Computed values

With HSE06, we obtain for the Zn_Al–Zr_Al pair in AlN (charge -1, spin 1/2, about Cs symmetry, nucleus: Al with 4 N at 1.82 to 1.90 Å, 3.14 Å from the atom with the most spin, mean of 2 alike) a quadrupole coupling eQVzz/h of ²⁷Al of 3.69 MHz, a field-gradient asymmetry η of 0.55, a net spin on the atom (in its Voronoi cell) of 0.007 electrons and a net p spin on the atom (in its PAW sphere) of 0.001 electrons.

Calculations on the Ga_Al–Mg_Al pair in θ-Al2O3 [C2/m] (charge 0, spin 1/2, on the Al site with 4 O at a mean 1.77 Å and the Al site with 6 O at a mean 1.93 Å, about C1 symmetry, nucleus: Al with 6 O at 1.87 to 1.97 Å, 1.97 Å from the atom with the most spin) with DD-PBE0 on HSE06 geometries (remark: HSE06, which gave the structure, may spread the hole too far) yield a quadrupole coupling eQVzz/h of ²⁷Al of 5.61 MHz and a net spin on the atom (in its Voronoi cell) of -0.006 electrons.